DFT results

At the rev-vdW-DF2//r2SCAN+rVV10 level, HfBr4 adsorbed on α-cristobalite SiO2(101) with 2.4 OSiMe3 and 2.4 OH per nm² (coverage 0.61 per nm², intact) (remark: not checked against measurements; distant slab atoms move, so it may depend on the cell's size; one of several forms of this termination) shows an E_slab+ads − E_slab − E_ads,free of -0.58 eV.